crystal, symmetry, case, method, result
orthorhombic InMgLi, Cmcm, spin-orbit: if heavy, "phonons alone in r2SCAN, at 300 K", "phonon-limited electrical resistivity at 300 K (r2SCAN, including any spin-orbit correction) 11.98 uOhm cm; electron mean free path λ at 300 K (r2SCAN, with any SOC correction) 11.4 nm"
Sc5SiS4, I4/m, -, r2SCAN with the coupling to phonons, "γ (r2SCAN, with SOC correction if any) 13.22 mJ/(mol K²)"